Computed values

self-trapped holes (a peroxide at charge +2) in amorphous Ga-Zn oxide (Ga:Zn = 5:1) (in the few-Å vicinity of a VBM O atom, initially threefold coordinated by Ga (1.82, 1.86, 1.92 Å)) was studied in HSE06 (relaxed in HSE06) (remark: a learned potential made the glass; not checked against measurements, and a related check on crystals missed; one site in one model), where its transition level below conduction band (+2/0) equals 2.65 eV, its transition level below conduction band (+2/+1) equals 1.97 eV, its transition level below conduction band (+1/0) equals 3.33 eV, its transition level above valence band (+2/0) equals 0.86 eV, its transition level above valence band (+2/+1) equals 1.54 eV and its transition level above valence band (+1/0) equals 0.18 eV.

self-trapped holes (a peroxide at charge +2) in amorphous In-Ga oxide (In:Ga = 1:5) (on atoms within several Å of an O site at the top of the valence band, initially bonded to Ga (1.77 Å) and Ga (1.78 Å)) was studied in DD-PBE0 (remark: a learned potential made the glass; not checked against measurements, and a related check on crystals missed; one site in one model), where its transition level below conduction band (+2/0) equals 2.53 eV and its transition level above valence band (+2/0) equals 1.77 eV.

Within DFT-r2SCAN, self-trapped holes (a peroxide at charge +2) in amorphous InGaZnO4 of low density (5.53 g/cm³) (within a few Å of an O site at the valence band maximum, originally coordinated to one Ga (1.95 Å) and three Zn (1.97, 2.04, 2.08 Å)) (remark: a learned potential made the glass; not checked against measurements, and a related check on crystals missed; a single hole may be bound too weakly; one site in one model; includes a lasting rearrangement of the glass; a lower form of another sort isn't counted; the holes would rather be in the valence band) is found to have a transition level below conduction band (+1/0) of 1.65 eV and a transition level above valence band (+1/0) of -0.38 eV.

Within DD-PBE0, missing oxygen atom in amorphous In-Si-Zn oxide with In, Si and Zn in the atomic ratio 3:1:2 (averaged over sites) (remark: a learned potential made the glass; not checked against measurements; leaves out sites that trap nothing, so probably too deep for the whole film; some of its traps are shallow in r2SCAN, and may ionise in a larger cell) is found to have a transition level below conduction band (+2/0) of 0.20 eV, a transition level below conduction band (+2/0, after any downhill hop at each charge) of 0.16 eV and a transition level below conduction band (+2/0, with both charges kept at one site) of 0.42 eV.

Within DFT-HSE06, V_O in amorphous In-La-O (In:La = 5:1 at. ratio) (mean over 3 sampled sites, local environment of O: 3 In + 1 La) (remark: a learned potential made the glass; not checked against measurements; the RPA puts such levels lower in energy; some of its traps are shallow in r2SCAN, and may ionise in a larger cell; at some sites another trap is over 1 eV lower) is found to have a transition level below conduction band (+2/0, with both charges kept at one site) of -0.53 eV.

Within HISS, hydrogen interstitial (H_i) in amorphous In-Hf oxide with In:Hf = 5:1 (average of all samples) (remark: a learned potential made the glass; not checked against measurements) is found to have a transition level below conduction band (+1/-1, between each charge's most stable site, counting only the hydride at -1) of -0.62 eV.

interstitial H in amorphous In-Sn oxide (In:Sn = 5:1) (155-atom sample no. 2) was studied in DFT-r2SCAN (remark: a learned potential made the glass; not checked against measurements; the RPA puts such levels lower in energy; corrected for the glass's own relaxation), where its transition level below conduction band (+1/-1, between each charge's most stable site, counting only the hydride at -1) equals -1.58 eV.